| Crystal | Symmetry | System | Functional | Remark | Result | experimental value |
|---|---|---|---|---|---|---|
| Cu3NbS3Se | R3m | neutral Nb vacancy, 32-atom cell | HSE06 hybrid DFT | - | calculated widest gap near the Fermi level 1.259 eV; calculated gap between filled and empty levels 0.000 eV; net spin moment of the cell 1 μB; largest spin moment on one atom 0.206 μB | - |
| LaTa6Sn6 | P6/mmm | - | HISS | - | density of states within about 0.4 eV of the Fermi level 0.237 states/eV per atom | - |
| Al3 As2 Ga3 P4 | Cm | neutral V_P (site 2 of 4), 36-atom cell | revTPSS | doubtful | net spin moment of the cell 0.184 μB; largest spin moment on one atom 0.010 μB | - |
| Na2CrO4 | I-42m | - | HSE06 hybrid DFT | - | formation energy -1.76 eV/atom | Na2CrO4 (orthorhombic, Cmcm): formation enthalpy = -1329 kJ/mol (298 K) |
| Cr2 O8 Rb1 Sc1 | C2/m | neutral V_Sc, 48-atom cell, from the pure elements | r2SCAN meta-GGA | doubtful: the cell, or its vacuum, may be too small for this result | formation energy 14.70 eV | - |
| CaBSi | P-6m2 | C substituting for B, 8.33% C | rMS-RPBEl | - | density of states within about 0.4 eV of the Fermi level 0.300 states/eV per atom | - |
| MoP | P3m1 | La substituting for Mo, 1 in 18 | r2SCAN meta-GGA | doubtful | substitution energy 2.55 eV | - |
| MnCo2Sn | Fm-3m | Na substituting for Sn, 1 in 8 | AM05 | - | density of states within about 0.4 eV of the Fermi level 0.700 states/eV per atom; spin polarisation near the Fermi level 27.83 %; net spin moment of the cell 37.69 μB; largest spin moment on one atom 3.094 μB | - |
| Cd1 Cl6 In1 Rb1 (11-20) | P312 | 13.3 Å film | N12 | doubtful: it includes the strain energy of another functional's geometry | surface energy 0.09 J/m2 | - |
| Ru3Ir | Pmmn | - | HSE12 | - | density of states within about 0.2 eV of the Fermi level 0.589 states/eV per atom | - |
| Mg1 O8 Sn3 Zn1 | Cm | neutral Zn_Sn (site 2 of 2), 26-atom cell, from the pure elements | r2SCAN+D3(BJ) | - | formation energy 4.65 eV | - |
| Cu1 La3 | Pnma | Lu_La (15-fold site), 1 in 24 | r2SCAN meta-GGA | - | density of states within about 0.4 eV of the Fermi level 1.165 states/eV per atom | - |
| As2 Mg1 Pd7 Sb2 | C2/m | - | DFT (PBEsol) | doubtful: it relaxed to a cell whose proportions differ from the given one's by over 8% | density of states within about 0.4 eV of the Fermi level 0.440 states/eV per atom; shear modulus (Hill average) 34.67 GPa; Young's modulus (Hill average) 94.47 GPa; elastic constant C11 151.2 GPa; elastic constant C12 107.8 GPa; elastic constant C13 82.68 GPa | - |
| Hf3Rh2NiInAl2 | Cm | - | DFT (PBEsol) | - | density of states within about 0.4 eV of the Fermi level 0.488 states/eV per atom | - |
| In5GaP6 | C222 | neutral P interstitial, 24-atom cell, from the pure elements | DFT-LDA | doubtful: it includes the strain energy of another functional's geometry | formation energy 2.88 eV | - |
| O8 Si3 Zr1 | Cmmm | neutral V_Si (site 2 of 2), 24-atom cell | AM05 | - | net spin moment of the cell 1.948 μB; largest spin moment on one atom 0.515 μB | - |
| Ti3In2 | - | (10-11) film, about 8 Å thick ({411} on the underlying cubic axes), with Al for the outermost In | DFT (PBEsol) | - | net magnetic moment 0.43 μB/atom | - |
| Y2PdAu3Al4 | P-4m2 | - | DFT-LDA | - | density of states within about 0.4 eV of the Fermi level 0.491 states/eV per atom | - |
| Mo2 Nb1 Ti1 | F-43m | neutral Ti_Mo (next to 4 Mo and 4 Ti), 32-atom cell | r2SCAN meta-GGA | - | density of states within about 0.4 eV of the Fermi level 1.142 states/eV per atom | - |
| Hf1 S2 Se2 Ti1 | P2/m | - | r2SCAN+D3(BJ) | - | density of states within about 0.4 eV of the Fermi level 0.124 states/eV per atom | - |
| Ag1 Pd1 Zn2 (110) | P4/mmm | 8.0 Å film | HSE06 hybrid DFT | - | calculated band gap 0.00 eV | - |
| Al1 Cu1 Ga1 Hf1 | Pmmm | Zn_Ga, 1 in 8 | HSE06 hybrid DFT | - | density of states within about 0.4 eV of the Fermi level 0.286 states/eV per atom | - |
| Ir1 K1 S2 | - | (11-20) surface slab, about 11 Å thick (on the ordered crystal's own axes), with Rb for the outermost K | DFT (PBEsol) | - | ionization energy 3.04 eV | - |
| dipotassium pentaselenide (010) | C2/m | 12.4 Å film | HSE06 hybrid DFT | - | calculated smallest direct gap 1.586 eV | - |